Simulation summary

Sb2Te3, recoiling Sb atom, tetradymite structure, primary knock-on atom coordinated by 6 Te, 140-atom simulation cell at 0 K with the r2SCAN+rVV10 lattice, Miller-Bravais recoil direction [-1 0.13 0.87 0.07], 18° from the nearest bond direction, straight-line path passing 0.9 Å from the Te atom 2.8 Å ahead, single 32.6 eV recoil event by r2SCAN molecular dynamics → PKA displacement magnitude Δr(t = 7.58 fs) 0.54 Å, PKA displacement magnitude Δr(t = 10.78 fs) 0.77 Å, PKA displacement magnitude Δr(t = 15.81 fs) 1.10 Å, PKA displacement magnitude Δr(t = 23.96 fs) 1.52 Å, PKA displacement magnitude Δr(t = 33.9 fs) 1.83 Å, PKA displacement magnitude Δr(t = 50.28 fs) 2.25 Å
aqueous-phase water attack that cleaves the Si-O bond of a low-k carbon-doped oxide model (the Si(CH3)2F-OSiH3 cluster), +3 explicit H2O, pure H2O, associative by DLPNO-CCSD(T)/CBS//B3LYP-D4 plus ωB97M-V/SMD solvation (remark: this method missed its lab check) → Gibbs free energy at 25 °C of adduct intermediate Int1 referenced to the infinitely separated reactants 100.3 kJ mol⁻¹, G_rel of intermediate 2 (adduct, 25 °C, reference: reactants at infinite separation) 105.1 kJ mol⁻¹
diethylzinc on a clean copper (110) surface, molecular adsorption, coverage 0.93 nm⁻² by r2SCAN+rVV10 → shortest bond length between an Zn atom of the adsorbate and an Cu atom of the surface 2.44 Å, shortest bond length between an C atom of the adsorbate and an Cu atom of the surface 2.24 Å, largest change in Zn-C bond length on adsorption 0.149 Å, largest change in C-H bond length on adsorption 0.011 Å
monoclinic HfO2, Ag replacing Hf (Ag_Hf), charge 0, spin 1/2, about C1 symmetry, nucleus: Ag with 4 O at 1.94 to 2.01 Å, part of the defect, 3.0 Å from the atom with the most spin by r2SCAN on HSE06 geometries (remark: transition-metal guests' couplings missed their lab check) → isotropic component of the silver-107 hyperfine tensor 1.01 MHz, (A_∥ − A_iso)/2 for ¹⁰⁷Ag -0.52 MHz
product complex for the gas-phase abstraction reaction Hf(CH3O)4 + OH → Hf(CH3O)3(HCHO) + H2O, S = 1/2 by ωB97M-V//ωB97X-D3(BJ) (remark: not checked against measurements) → H_rel (298 K, separated reactants as zero) -151.0 kJ mol⁻¹
Zr [P6_3/mmc, #194], interstitial O at the prismatic ⟨a⟩ edge dislocation, slip vector 1/3⟨11-20⟩, slip plane (1-100), dislocation line parallel to [0001], linear defect density 1 per 10.2 Å by GGA-PBEsol → distance between O and its closest neighboring atom at the core 2.23 Å, Löwdin charge on O at the dislocation core -0.56 e, core-centre distance of the minimum-energy site 4.0 Å, percentage excess in Voronoi volume at its preferred site in the pristine core 3.5 %
rearranged form of amorphous InGaZnO4 with OH, then modified (OH replaced by Br: 6.9 per nm²), recoil ejection of ZnBr from the surface, kick along the outward normal to the group ZnBr as a whole with ligands that it shared with its neighbours, which has 2 Zn-O, 1 Zn-Br, 1 Br-In and 1 Br-Zn bonds to the surface and whose Zn lies 1.66 Å below the highest atom, 1.16 nm² cell at 0 K, one trajectory after a recoil of 4.775 eV by r2SCAN molecular dynamics (remark: may be off, as the trajectory didn't conserve energy well; a learned potential made the glass) → potential energy change at 23.04 fs 0.76 eV, potential energy change at 44.04 fs 1.55 eV, potential energy change at 74.04 fs 2.18 eV, potential energy change at 104.04 fs 2.41 eV, potential energy change at 140.04 fs 2.38 eV, potential energy change at 179.04 fs 2.54 eV
amorphous Al2O3 capped with amorphous ZrO2, O atom (bonded to 3 Al at 1.77 to 1.84 Å; 2.6 Å from the defect's centre; 3.8 Å into the amorphous Al2O3 from the other interface) at an O vacancy (charge +2; 5.2 Å into the amorphous Al2O3 from the interface) in a stack by PBEsol ΔSCF on HSE06 geometries (remark: atoms' shifts narrowly missed their lab check; one small model of the interface; includes a wider rearrangement of the stack) → O 1s core-level shift (CLS) referenced to the same atom in the defect-free cell 0.53 eV, initial-state contribution to the O 1s core-level shift relative to the same atom without the defect 0.52 eV, final-state relaxation contribution to the O 1s BE shift vs. the same atom with no defect 0.01 eV
Zn2SnO4 (P4122) with 3.12% of the Zn atoms replaced by Ce (7.7×10²⁰ cm⁻³), uncharged dopants in a regular array, each next to 4 oxygen atoms, r2SCAN lattice as before doping, SOC ignored by TASK on r2SCAN geometries (remark: not checked against measurements; the relaxation didn't fully converge) → total magnetization per dopant atom 0.98 Bohr magnetons, magnetisation projected onto the Ce atom 0.93 Bohr magnetons, moment carried by the atoms neighbouring cerium -0.04 Bohr magnetons
zinc-blende ZnS, Ta replacing Zn (Ta_Zn) by HSE → zero-phonon line energy E_ZPL for capture of an electron by the defect with charge +2 2.16 eV, relaxation energy for electron capture in charge state +2 0.35 eV, average phonon energy for electron capture in charge state +2 35 meV, lower limit of the Huang-Rhys parameter for electron capture at q = +2 9.9, classical NMP barrier (e⁻ capture, initial charge state +2) 2.37 eV, peak emission energy E_em for electron capture at charge +2 (if radiative) 1.81 eV
unsupported (001) slab of rutile TiO2 (space group P42/mnm) containing 10 cation layers, 2×2 slab, coverage of 4 HF per 84 Å² on each face by r2SCAN on r2SCAN+rVV10 geometries (remark: not checked against measurements; sensitive to the arrangement of H) → size of the vacuum-level shift from one face to the other 0.01 eV
oxygen vacancy (V_O) in amorphous indium germanium oxide with In:Ge = 5:1 by DD-PBE0 (remark: a learned potential made the glass; not checked against measurements; some of its traps are shallow in r2SCAN, and may ionise in a larger cell; leaves out sites that trap nothing; at some sites another trap is over 1 eV lower) → standard deviation of the (+2/0) charge transition level over sites 0.32 eV, site-to-site variation (standard deviation) of the +2/0 level, after any energetically favourable hop at each charge 0.39 eV, standard deviation among sites of the +2/0 charge transition level, both charge states confined to one site 0.35 eV
3C-SiC [F-43m, #216], Cu replacing Si (Cu_Si), 3C polytype, charge -1, spin 1, about C3v symmetry, nucleus: C with 3 Si at 1.84 to 1.86 Å and 1 Cu at 2.02 Å, 2.02 Å from the atom with the most spin, mean of 3 alike by r2SCAN on HSE06 geometries (remark: in a test radical the isotropic part was over 25% off the all-electron value) → A_iso(¹³C) 35.5 MHz, dipolar part of the ¹³C hyperfine interaction, (A∥ − A_iso)/2 14.2 MHz
a-Ga-Zn-O (cation ratio Ga:Zn = 2:1), O atom (bonded to 2 Ga and 1 Zn; 2.18 Å from the defect) at interstitial H (charge -1; as a hydroxyl; nearest metals Ga at 2.4 Å, Zn at 2.5 Å, Zn at 2.7 Å, Ga at 3.2 Å and Ga at 3.2 Å) by HSE06 on r2SCAN geometries (remark: such values missed their lab check; a learned potential made the glass; metals trap two of the electrons) → C_Q (e²qQ/h) of ¹⁷O 4.33 MHz
zinc-blende ZnSe, As replacing Se (As_Se), net charge -1 per defect, number density 1 x 10^20/cm^3, scattering by free charge carriers excluded by PBEsol (partly with r2SCAN force constants) + T-matrix and Boltzmann transport (remark: the same calculation in r2SCAN missed its lab check on dopants that give free carriers; the change in the bonds probably reaches beyond the atoms calculated) → κ_lat at 300 K with the defects modeled as pure mass disorder 18.1 W/m·K
rutile GeO2 (P42/mnm) with Sn on 6.25% of the Ge sites (2.2×10²¹ cm⁻³), periodic array of neutral dopants, at the undoped r2SCAN lattice, no spin-orbit coupling by LAK on r2SCAN geometries (remark: not checked against measurements) → number of free carriers per dopant atom in the host bands 0.00
hydrolysis of the Si-Si bond in Si(SiH3)(OH)2-SiH3 (a cluster model of silicon) in aqueous solution, +6 explicit H2O, pure H2O, associative by LC-ωPBE-D3(BJ)/SMD//B3LYP-D4 (remark: this method missed its lab check; in ωB97M-V/SMD it lies below a neighboring minimum, so is no barrier from that side) → ΔG at 25 °C from the separated reactants to the first transition state (Si–O bond formation with hydrogen transfer) 69.5 kJ mol⁻¹
a-SiO2 with a free-OH surface coverage of 1.4 groups/nm², etch step (*O)3SiF + HF(g) + NH3(g) → (*O)2SiF2 + *OH + NH3(g) (HF breaking the Si-O back bond, with NH3 as the proton's relay), at the silicon atom that originally has one 1.58 Å Si-F bond and 1.62, 1.64 and 1.66 Å Si-O bonds, losing the 1.66 Å bond, 1.45 nm² per cell by r2SCAN+rVV10 (remark: not checked against measurements; one patch of a glass that a learned potential made; one site of one small amorphous model; the surface is metastable, as it has a lower form) → E(slab with both reactants co-adsorbed) − E(slab) − ΣE(isolated molecules) -1.41 eV, ΔE_rxn (separated reactants → separated products, best site found) -2.01 eV, adsorbed product complex energy with respect to the isolated reactants -2.57 eV
bare Si0.5Ge0.5(100) slab with surface dimers buckled in a p(2 × 2) pattern, surface Si atom (bonded to Si and 2 Ge, and to Cl of the adsorbate; 0.7 Å below the adsorbate-free surface's top heavy atom) beside intact adsorbed HfCl4, adsorption density 0.82 nm⁻² by r2SCAN ΔSCF on r2SCAN+rVV10 geometries (remark: its lab check passed, but had no case like this; one random arrangement of the alloy) → Si 2p3/2 binding energy (referenced to the vacuum level of the adsorbate-free surface, calibrated to one measured line) 104.88 eV, Si 2p3/2 BE shift from the substrate signal 0.67 eV, Si 2p3/2 CLS in the initial-state approximation, relative to the substrate peak 0.60 eV, final-state contribution to the Si 2p3/2 core-level shift relative to the substrate peak 0.07 eV
P on Ta's site in amorphous Ta50N32O18, mean over sites by RPBE on r2SCAN geometries (remark: not checked against measurements; a learned potential made the glass; other atoms move most in some hops; only 2 sites gave a value; sites were chosen for an easy hop of the host's atom) → E_m (hop into adjacent Ta vacancy) 2.01 eV
an O vacancy holding one H in amorphous In-Al-Zn oxide (In:Al:Zn = 3:1:2), charge 0, with H bonded to Zn at 1.63 Å, and 2.92 Å from the nearest O by r²SCAN (remark: a learned potential made the glass) → net charge on H by Bader partitioning -0.47 e
As-doped Si3Ge (P-4m2, 1.04% of Si sites substituted, 3.8×10²⁰ cm⁻³), chemically ordered alloy, neutral supercell dopants, site coordinated by 2 Si + 2 Ge, host r2SCAN lattice constants, mm2 site symmetry, SOC neglected by HSE06 on r2SCAN geometries (remark: not checked against measurements; another form is close in energy, and other methods may prefer it) → separation above the conduction band edge of the valley at 0.33 of the way from Γ to Z, undoped host 0.180 eV, Δ(E_valley − E_CBM) on doping for the conduction valley at fraction 0.33 from Γ toward Z -0.012 eV
corundum (Al2O3), interstitial Rh atom (Rh_i), charge 0, spin 1/2, about C1 symmetry, nucleus: O with 3 Al at 1.82 to 1.93 Å and 1 Rh at 2.03 Å, 2.03 Å from the atom with the most spin by PBEsol on HSE06 geometries → ¹⁷O Fermi contact term -26.2 MHz, ¹⁷O dipolar hyperfine coupling T (A∥ = a_iso + 2T) -10.7 MHz, e²qQ/h for ¹⁷O -2.94 MHz, net unpaired spin inside the atomic Voronoi polyhedron 0.059 electrons
non-crystalline In–Ga–Zn oxide with [In]:[Ga]:[Zn] = 1:4:1, O atom (neighbours Ga at 1.81 Å (which has 4 O), Zn at 1.89 Å (4 O), Zn at 1.98 Å (5 O)), no defects, quench #5, broadening = 1 eV, energy calibrated to expt. ZnO peak by r2SCAN with a full core hole (remark: such values missed their lab check; a learned potential made the glass) → oxygen K-edge XAS onset (0.25 Mb cross-section threshold) 532.30 eV, spectral centroid E_c of the oxygen K-edge absorption in the range 528 to 548 eV 538.58 eV, O K-edge XAS peak position (1st of 4 peaks) 535.4 eV, energy of the 2nd of 4 maxima in the oxygen K-edge X-ray absorption spectrum 537.8 eV, oxygen K-edge NEXAFS peak position (3rd peak out of 4) 542.0 eV, E_peak (O K-edge XAS, peak 4 of 4) 545.0 eV